Simulation summary

FePt3Cu2 (space group P4/mmm)
functional: HSE06
magnetization M: 0.7 μB per atom